Calculated properties

gaseous NbF5(PMe3), name: pentafluoro(trimethylphosphine)niobium
functional: binary-encounter-Bethe (BEB) theory on Hartree-Fock orbitals with an ωB97M-V threshold
remark: not checked against measurements
peak total electron-impact ionization cross section: 18.3 Å²
electron energy at the peak of the ionization cross section: 96 eV

gaseous SeCl(NEt2), name: chloro(diethylamido)selenium
functional: binary-encounter-Bethe (BEB) theory on G0W0 levels//ωB97X-D3(BJ)
remark: this method missed its lab check
peak total electron-impact ionization cross section: 22.0 Å²

gaseous Sr(OH)2, name: dihydroxostrontium
functional: binary-encounter-Bethe (BEB) theory on G0W0 levels//ωB97X-D3(BJ)
remark: this method missed its lab check
peak total electron-impact ionization cross section: 8.62 Å²

gaseous Si(NH2)4, name: tetraaminosilane
functional: binary-encounter-Bethe (BEB) theory on G0W0 levels//ωB97X-D3(BJ)
remark: this method missed its lab check
peak total electron-impact ionization cross section: 14.5 Å²

gaseous Mn(OAc)2, name: bis(acetato)manganese
functional: binary-encounter-Bethe (BEB) theory on G0W0 levels//ωB97X-D3(BJ)
remark: not checked against measurements
peak total electron-impact ionization cross section: 18.9 Å²
electron energy at the peak of the ionization cross section: 92 eV

gaseous ZnEt(OSiMe3), name: ethyl(trimethylsiloxo)zinc
functional: binary-encounter-Bethe (BEB) theory on Hartree-Fock orbitals with an ωB97M-V threshold
remark: this method missed its lab check
peak total electron-impact ionization cross section: 21.2 Å²

gaseous Sn(SiH3)4, name: tetrakis(silyl)tin
functional: binary-encounter-Bethe (BEB) theory on Hartree-Fock orbitals with an ωB97M-V threshold
remark: this method missed its lab check
peak total electron-impact ionization cross section: 22.4 Å²

gaseous VO2Br, name: bromodioxovanadium
functional: binary-encounter-Bethe (BEB) theory on G0W0 levels//ωB97X-D3(BJ)
remark: not checked against measurements
peak total electron-impact ionization cross section: 10.3 Å²
electron energy at the peak of the ionization cross section: 81 eV